First-principles data

R-3m Bi4Se3(0001) on P42/mnm GeO2(100)
functional: r2SCAN+rVV10 with HSE06 band edges
remark: this method failed a lab check: a barrier's change between two metals on one substrate
Ec − EF at the interface: -0.109 eV
EF − Ev at the interface: 3.86 eV

monolayer HfSe2 on Bi(01-12)
functional: r2SCAN+rVV10 with HSE06 band edges
remark: this method failed a lab check: a barrier's change between two contacts, against spectra
Ec − EF at the interface: 0.232 eV
EF − Ev at the interface: 0.904 eV

Fm-3m NiSi2(110) on P21/c La2Si2O7(011)
functional: r2SCAN+rVV10 with HSE06 band edges
remark: this method failed a lab check: a barrier's change between two metals on one substrate
Ec − EF at the interface: 4.38 eV
EF − Ev at the interface: 2.57 eV

cubic Pt (100)/orthorhombic BaSiO₃ (001) stack
functional: r2SCAN+rVV10 with HSE06 band edges
remark: this method failed a lab check: a barrier's change between two metals on one substrate
Ec − EF at the interface: 3.31 eV
EF − Ev at the interface: 3.15 eV